Q: What does HSE06 hybrid DFT give for K3Ra2AmO6 in C2/m?
A: The calculated Eg is 2.57 eV.

Q: What does r2SCAN+U give for ludwigite-type MgFe2O5B?
A: The calculated Eg is 1.28 eV.

Q: What does HSE06 hybrid DFT give for orthorhombic C4H7GaO8 in Ibam?
A: The calculated Eg is 6.43 eV.

Task: estimate the HSE06 hybrid DFT result for rhombohedral YAg2NaBr6 in R3.
Answer: calculated Eg 3.63 eV

Task: estimate the HSE06 hybrid DFT result for C18H12CuN2O2 in P21/c.
Answer: calculated Eg 2.24 eV

Task: estimate the r2SCAN+rVV10 result for monoclinic Pd2NiSr8 in C2/m.
Answer: calculated Eg 0.00 eV

Q: What does HSE06 hybrid DFT give for monoclinic CrYb2Na3O6 in C2/m?
A: The calculated Eg is 4.45 eV.

Task: estimate the r2SCAN meta-GGA result for orthorhombic Pt3MnNb2 in Cmmm.
Answer: calculated Eg 0.00 eV

Task: estimate the HSE06 hybrid DFT result for orthorhombic UPb2LiS5 in Cmc2_1.
Answer: calculated Eg 1.60 eV

Task: estimate the r2SCAN+rVV10 result for triclinic C24H32CuN8O4S2 in P-1.
Answer: calculated Eg 1.87 eV

Q: What does HSE06 hybrid DFT give for orthorhombic Cs8As2Te in Immm?
A: The calculated Eg is 0.97 eV.

Q: What does r2SCAN meta-GGA give for rhombohedral Ca2BN2Br in R-3m?
A: The calculated Eg is 3.47 eV.

Task: estimate the HSE06 hybrid DFT result for Na3U2NpS6 in C2/m.
Answer: calculated Eg 0.36 eV

Q: What does HSE06 hybrid DFT give for tetragonal NbCs2OF5 in I4mm?
A: The calculated Eg is 6.39 eV.

Task: estimate the HSE06 hybrid DFT result for Zr5P2Te4 in R-3m.
Answer: calculated Eg 0.00 eV

Q: What does HSE06 hybrid DFT give for triclinic C8H9BO5 in P-1?
A: The calculated Eg is 4.25 eV.

Task: estimate the r2SCAN meta-GGA result for orthorhombic Ga2Ag3La in Cmmm.
Answer: calculated Eg 0.00 eV

Task: estimate the HSE06 hybrid DFT result for LiMgIrH6 in P-43m.
Answer: calculated Eg 4.58 eV

Q: What does r2SCAN meta-GGA give for rhombohedral InNa2KF6 in R3?
A: The calculated Eg is 6.08 eV.

Q: What does r2SCAN meta-GGA give for monoclinic YTlTe2O8 in C2/c?
A: The calculated Eg is 2.31 eV.

Task: estimate the r2SCAN+rVV10 result for C8H6Br2O2 in P21/c.
Answer: calculated Eg 3.23 eV

Q: What does HSE06 hybrid DFT give for orthorhombic EuNH11B2 in Pnma?
A: The calculated Eg is 3.71 eV.

Q: What does HSE06 hybrid DFT give for Mg2ZnCl6 in P-31m?
A: The calculated Eg is 6.27 eV.

Task: estimate the HSE06 hybrid DFT result for monoclinic NpLa2Cs3S6 in C2/m.
Answer: calculated Eg 1.95 eV

Task: estimate the GW (G₀W₀@r2SCAN) result for orthorhombic MgCa2As2 in Cmc2_1.
Answer: calculated Eg 2.45 eV

Q: What does GW (G₀W₀@r2SCAN) give for orthorhombic NaCl3 (sodium trichloride) in Pnma?
A: The calculated Eg is 5.30 eV.

Task: estimate the HSE06 hybrid DFT result for monoclinic RhCoTe4 in P2/m.
Answer: calculated Eg 0.00 eV

Task: estimate the r2SCAN meta-GGA result for monoclinic K3Cm(PO4)2 in P2_1/m.
Answer: calculated Eg 4.50 eV

Q: What does HSE06 hybrid DFT give for Na4BrCl3 in Pm-3m?
A: The calculated Eg is 6.19 eV.

Task: estimate the HSE06 hybrid DFT result for monoclinic ordered K0.5Li1.5ThSe3 in C2/m.
Answer: calculated Eg 2.47 eV

Task: estimate the r2SCAN+rVV10 result for rhombohedral Y4Se2S in R-3m.
Answer: calculated Eg 0.00 eV

Task: estimate the r2SCAN meta-GGA result for triclinic W4Nb3La7O30 in P-1.
Answer: calculated Eg 3.79 eV